formula; system; functional; remark; log10(k_f/s⁻¹) at 200 °C; log10(k_f/s⁻¹) at 300 °C; log10(k_f/s⁻¹) at 400 °C; log10 of the fraction of gas-phase collisions with the surface that lead to reaction at 300 °C
dissociation of adsorbed Rh(acac)(CO)2 into adsorbed Rh(acac)(CO) and CO on Rh(211) holding 4.5 Si adatoms per nm²; 1.78 nm² cell, acac: acetylacetonate; harmonic transition-state theory on rev-vdW-DF2; "this method missed its lab check on clean surfaces' barriers; may be too fast, as any rise to the separated fragments isn't counted"; 3.9; 5.3; 6.2; 0.0